tetragonal Ti2WP2 [P4/mbm] | DFT-r2SCAN | interband imaginary permittivity ε″ at 0.5 eV 54 | interband imaginary permittivity ε″ at 0.75 eV 68 | interband imaginary permittivity ε″ at 1 eV 46 | interband imaginary permittivity ε″ at 1.25 eV 39 | interband imaginary permittivity ε″ at 1.5 eV 30 | interband imaginary permittivity ε″ at 2 eV 19
triclinic KPu(SO4)2 [P-1] | r2SCAN+U | sulfur 3p occupation number per atom 1.2 | mean energy of the filled sulfur 3p states measured from the valence band edge -8.02 eV | oxygen 2p occupation number per atom 4.8 | mean energy of the filled oxygen 2p states measured from the valence band edge -4.69 eV